First-principles data

Compound, Space group, System, Functional, Remark, Result
one Au atom on free-standing monolayer 1H-MoS2 with O in place of both S atoms of one column, -, -, rev-vdW-DF2 on r²SCAN+rVV10 geometries, the same calculation in r2SCAN+rVV10 missed its lab check, energy relative to the free atom (at the transition state for passing through) 4.75 eV; energy relative to an adatom on the pristine sheet (at the transition state for passing through) 5.65 eV
layered hexagonal (held flat) AlN with Zn on 12.5% of the cation sites and Si on 12.5% of the cation sites, -, "stress-free, one quasi-random Al36Zn6Si6N48 cell", DFT (PBEsol), not checked against measurements, energy relative to the wurtzite phase 249.8 meV per formula unit
Al(CH₃)₃Br* dissociation into Al(CH₃)₂Br* and CH₃* on Mo(321), -, -, optB88-vdW//rev-vdW-DF2, the same calculation in rev-vdW-DF2 missed its lab check; the saddle is mainly another motion than the bond's breaking, activation barrier from the adsorbed reactant 0.22 eV
gas-phase reaction InH2(NHMe) → InH + MeNH2, -, -, ωB97M(2)//PBE0-D3(BJ), not checked against measurements, activation enthalpy at 298 K (one step) 206.8 kJ/mol
gaseous CrH, -, name: chromium monohydride, ωB97M-V//ωB97X-D3(BJ), not checked against measurements, vertical ionization energy 7.55 eV; adiabatic ionization energy 7.52 eV
gas-phase reaction CH3CH(CH3)CH(CH3)CH3 → 2 CH3CHCH3, -, -, optB88-vdW//PBE0-D3(BJ), not checked against measurements, reaction enthalpy at 298 K 322.7 kJ/mol
"O-O dimer formed by self-trapped holes (peroxide, defect charge +2) in an amorphous oxide with cation ratio In:Ga:Zn = 5:1:6", -, "on atoms within a few Å of an O site at the top of the valence band, originally bonded to Zn at 1.96 Å, Zn at 1.98 Å, Zn at 2.00 Å, In at 2.15 Å", DD-PBE0, "a learned potential made the glass; not checked against measurements, and a related check on crystals missed; one site in one model", transition level below conduction band (+2/0) 1.75 eV; transition level above valence band (+2/0) 1.22 eV
gas-phase reaction AlI → Al + I, -, -, r²SCAN+rVV10//PBE0-D3(BJ), not checked against measurements, reaction enthalpy at 298 K 351.9 kJ/mol
interstitial H in a-InGaZnO₄ cooled at a rate of 3 K ps⁻¹, -, "charge +1, as a hydroxyl whose O is bonded to Ga at 1.87 Å, Zn at 2.00 Å, with the next O 1.73 Å from H", r2SCAN meta-GGA, a learned potential made the glass; this method's wavenumbers just missed their lab check, harmonic O-H stretch wavenumber 3235 cm-1; O-H bond length 0.989 Å; Bader charge of H 0.61 e
zinc blende AlN with Sr on 16.7% of the cation sites and Zr on 16.7% of the cation sites, -, "stress-free, one quasi-random Al32Sr8Zr8N48 cell", r²SCAN+rVV10, -, volume per cation site 25.11 Å³
the reaction MoCl5* + SiH3* → MoCl4* + SiH3Cl* on Si-terminated Mo3Si(110), -, -, optB88-vdW//rev-vdW-DF2, "the same calculation in rev-vdW-DF2 missed its lab check; close to its periodic image, so may depend on the cell's size", activation barrier from the separately adsorbed reactants 0.82 eV
"reaction Si(CH₃)₃-OSi(CH₃)₃ + H2O (Si–O cleavage, aq)", -, "3 further explicit waters, in pure water, direct path with no adduct", r²SCAN-D4/SMD//B3LYP-D4, this method missed its lab check, "Gibbs energy barrier at 25 °C (largest rise from the reactants or any minimum reached first) 150.0 kJ/mol; log10 of the Eyring rate per bond in s⁻¹ (25 °C, in pure water) -13.5"
orthorhombic Sb2Se3, Pnma, "C on Sb's site, on the 4c site with 5 Se neighbours at a mean 2.84 Å", DD-RSH-CAM, -, "distance from the C atom to its nearest neighbour, Se (charge +1) 1.84 Å; displacement of the C atom from the lattice site (charge +1) 1.35 Å; distance from the C atom to its nearest neighbour, Se (charge 0) 1.88 Å; displacement of the C atom from the lattice site (charge 0) 1.20 Å; distance from the C atom to its nearest neighbour, Se (charge -1) 1.90 Å; displacement of the C atom from the lattice site (charge -1) 0.89 Å"
(101)-oriented α-cristobalite SiO₂ with a single-silanol surface concentration of 4.9 × 10¹⁴ cm⁻², -, "surface O atom (bonded to H and Si, and to Hf of the adsorbate; level with the adsorbate-free surface's top heavy atom) beside reacted Hf(OEt)4 (turned into C8H21HfO4 (with H from the slab, on O)), coverage 0.61 per nm²", r²SCAN on r²SCAN+rVV10 geometries, other products may be lower, "Bader charge of O (ground state) -1.45 e; Bader charge of O (with the core hole, counting its charge) -0.86 e"
ferroelectric orthorhombic hafnium dioxide, -, "V_O, charge +1, spin 1/2, on the O site with 3 Hf at a mean 2.10 Å, about C1 symmetry, nucleus: Hf with 6 O at 2.01 to 2.22 Å, 3.95 Å from the atom with the most spin", r²SCAN on HSE06 geometries, "hardly checked against measurements for such a metal; the electron may be partly the host's own; the orbital term is left out, and may be large; the isotropic part lacks core polarization", isotropic ¹⁷⁷Hf hyperfine coupling a 54.2 MHz; axial ¹⁷⁷Hf hyperfine coupling b (A∥ = a + 2b) 7.26 MHz
amorphous Si₃N₄ with 4.3×10¹⁴ cm⁻² NH₂ and 4.3×10¹⁴ cm⁻² NH, -, "MoO2Cl2 adsorbed on a full inhibitor layer of pinacolborane (bound by HBpin + H* → BC6H12O2* + H2; 1.7 per nm²), less one molecule per cell,, 1.16 nm² cell", transition-state theory on rev-vdW-DF2//r²SCAN+rVV10, not checked against measurements; one patch of a glass that a learned potential made; the slab has a lower form; with estimated vibrations, Arrhenius activation energy of molecular desorption (400 °C) 1.32 eV; log10 of the rate constant of molecular desorption in s⁻¹ (250 °C) 4.8; log10 of the rate constant of molecular desorption in s⁻¹ (400 °C) 7.7; log10 of the rate constant of molecular desorption in s⁻¹ (550 °C) 9.5
aqueous [WO2F2(OH)(H2O)]⁻, -, "octahedral, singlet", B3LYP-D4/C-PCM with 12 explicit outer waters, -, mean bond length from W to F 2.011 Å; mean bond length from W to oxo 1.743 Å; mean bond length from W to hydroxide 1.941 Å; mean bond length from W to water 2.296 Å; number of hydrogen bonds donated to the outer waters 3; number of hydrogen bonds accepted from the outer waters 6
amorphous indium gallium zinc oxide with an atomic ratio of In:Ga:Zn = 3:1:2, -, "Zn atom (neighbours O at 1.94, 1.97 and 2.00 Å; H at 1.63 Å; nearest metal Zn at 2.83 Å; 1.63 Å from the defect) at interstitial H (charge -1; as H on metal; nearest metals Zn at 1.6 Å, In at 2.1 Å, Zn at 2.6 Å, Zn at 2.7 Å and Zn at 3.1 Å)", r²SCAN ΔSCF, "not checked against measurements; a learned potential made the glass; usually not the lowest form at this charge; without the cell's charged background, about 0.2 eV higher per unit of positive charge", core-level Zn 2p binding-energy shift (relative to its element's mean in the defect-free film) -0.12 eV
the reaction CHNH* → CNH* + H* on Al-terminated Al3Ta(110), -, -, harmonic transition-state theory on rev-vdW-DF2, this method missed its lab check on barriers, "log10 of the forward rate constant in s⁻¹ (200 °C) -0.4; log10 of the forward rate constant in s⁻¹ (300 °C) 2.0; log10 of the forward rate constant in s⁻¹ (400 °C) 3.7; log10 of the backward rate constant in s⁻¹ (300 °C, per site at unit coverages) 8.6"
a-Al₂O₃ with a surface OH coverage of 7.2 per nm², -, "reaction SiMe3Cl → SiC3H9* + Cl* (SiMe3Cl = chlorotrimethylsilane), 1.11 nm² cell", ωB97M-V//r²SCAN+rVV10, not checked against measurements; one patch of a glass that a learned potential made; the slab has a lower form, reaction energy (from the separated reactants to the adsorbed products) -0.93 eV
amorphous In-Zn oxide (In:Zn = 2:1), -, "In atom (bonded to 5 O; to 6 O without the defect; 3.28 Å from the defect) at interstitial H (charge -1; as H on metal; nearest metals Zn at 1.7 Å, In at 1.8 Å, Zn at 3.0 Å, In at 3.2 Å and In at 3.3 Å)", LAK on r²SCAN geometries, "such values missed their lab check, which had only other elements; a learned potential made the glass; usually not the lowest form at this charge", quadrupole coupling C_Q of ¹¹⁵In -250 MHz
O vacancy plus added NH near the interface between amorphous Al₂O₃ and the amorphous InGaZn₄O₇ beneath it, -, 0.2 Å into the amorphous Al2O3 from interface 1, TASK, one site in one model; one charge is only metastable; the glass itself may hold the carrier; the passivant doesn't stay bonded at the defect; the same calculation in HSE06 missed its lab check, transition level above valence band of amorphous InGaZn4O7 (+2/+1) -0.39 eV; transition level above valence band of amorphous InGaZn4O7 (+2/0) -0.06 eV; transition level above valence band of amorphous InGaZn4O7 (0/-2) 2.79 eV
amorphous In-Ga oxide (In:Ga = 3:1), -, "O atom (bonded to 2 In and 1 Ga at 1.83 to 2.17 Å) (the lower in coupling of 2 such), defect-free, quenched sample 2", r2SCAN meta-GGA, such values missed their lab check; a learned potential made the glass, quadrupole coupling C_Q of ¹⁷O 4.60 MHz; field-gradient asymmetry η 0.71
cubic trinickel aluminide, Pm-3m, "H trapped at a vacancy of Al, H next to 5 Ni, one Ni atom moved from its own site to a site of Al", r2SCAN meta-GGA, "not checked against measurements; run without spin, though r2SCAN would give the crystal moments; run without spin, though it lies lower with spin", "binding energy of interstitial H to the vacancy (positive if they attract, without zero-point energy) 0.16 eV; binding energy of interstitial H to the vacancy (positive if they attract, with zero-point energy) 0.17 eV"
tetragonal Ta₅GeB₂, I4/mcm, r2SCAN structure, DFT (PBEsol), -, "product ρλ of resistivity and mean free path (constant mean free path, along a) 18.0 ×10⁻¹⁶ Ω m²; product ρλ of resistivity and mean free path (constant mean free path, along c) 22.0 ×10⁻¹⁶ Ω m²; product ρλ of resistivity and mean free path (constant mean free path, from the conductivity's mean over directions) 19.2 ×10⁻¹⁶ Ω m²"
C interstitial near the SiO₂/4H-SiC(11-20) interface, -, "2.2 Å into the amorphous SiO2 from interface 1, bonded to 1 O + 1 Si at charge +2, bonded to 1 O + 2 Si at charge -2", HISS, one site in one model; one charge is only metastable; includes a wider rearrangement of the stack; not converged with the cell's size; the same calculation in HSE06 missed its lab check, transition level above valence band of 4H-SiC (-1/-2) 4.94 eV
amorphous indium gallium zinc oxide with an atomic ratio of In:Ga:Zn = 1:3:2, -, "O atom (bonded to 1 In and 3 Ga; to 1 In and 2 Ga without the defect; 3.71 Å from the defect) at an O vacancy holding one H (charge +1; as H on metal; the missing O was bonded to 3 Ga; nearest metals Ga at 1.7 Å, Ga at 2.0 Å, Ga at 2.2 Å, Ga at 3.5 Å and Ga at 3.5 Å)", r2SCAN meta-GGA, such values missed their lab check; a learned potential made the glass, quadrupole coupling C_Q of ¹⁷O 2.78 MHz; field-gradient asymmetry η 0.35
amorphous Ta2O5, -, "reaction Ta-O + H2 → Ta-H + H-O of one molecule with one Ta-O bond, at one 1.95 Å bond picked as typical, with the attacked Ta bonded to 6 O, and the leaving O to 2 Ta at an angle of 145° to the bond, in the product", r²SCAN+rVV10, a learned potential made the glass; other bonds change too; reducing the cations instead may be far more favourable; the attacked bond doesn't fully break, Bader charge of the attacked Ta 2.91 e; Bader charge of the leaving O -1.28 e; Bader charge of the molecule's attacking H -0.41 e; Bader charge of the transferred H 0.67 e
gaseous SeH(OiPr), -, name: hydrido(isopropoxo)selenium, binary-encounter-Bethe (BEB) theory on Hartree-Fock orbitals with an ωB97M-V threshold, not checked against measurements, "electron-impact ionization rate coefficient (Maxwellian electrons, kT = 2 eV) 3.8e-16 m³/s; electron-impact ionization rate coefficient (Maxwellian electrons, kT = 3 eV) 2.8e-15 m³/s; electron-impact ionization rate coefficient (Maxwellian electrons, kT = 5 eV) 1.8e-14 m³/s; electron-impact ionization rate coefficient (Maxwellian electrons, kT = 10 eV) 9.1e-14 m³/s"
layered hexagonal (held flat) Al0.67Sc0.33N with Ga on 8.33% of the cation sites, -, "clamped to the wurtzite phase's (0001) plane at -3% biaxial strain, one quasi-random Al28Sc16Ga4N48 cell", r²SCAN+rVV10, -, mean Bader charge of Al 2.51 e; mean Bader charge of Sc 1.84 e; mean Bader charge of Ga 1.66 e; mean Bader charge of N -2.22 e
isolated neutral Ti–V atom pair, -, "lowest electronic state found, relative to the separate atoms", scalar-relativistic LDA, not checked against measurements, interaction energy (1.1 Å apart) 29.26 eV; interaction energy (1.2 Å apart) 14.48 eV; interaction energy (1.3 Å apart) 5.465 eV; interaction energy (1.4 Å apart) 0.153 eV; interaction energy (1.5 Å apart) -2.896 eV; interaction energy (1.6 Å apart) -4.321 eV
bare Si(001)-2×1, -, "band of the Si-H stretch of SiH bonded to three Si (one mode per cell) at the reacting site after the step GeH4(g) → GeH3* + H* (at the two atoms of one dimer (bare Si and bare Si)), 2.4 nm² cell", DFT (PBEsol), not checked against measurements; the product may have lower forms, "infrared intensity (per cell, field normal to the surface) 4.4 km/mol"